Crystal, Space group, Theory, Energy above hull [meV/atom], Cohesive energy [eV/atom], Density [g/cm³], Formation energy with spin-orbit coupling [eV/atom]
monoclinic Cs2RaI4, #12, r2SCAN+rVV10, 57, 3.15, 4.60, -1.843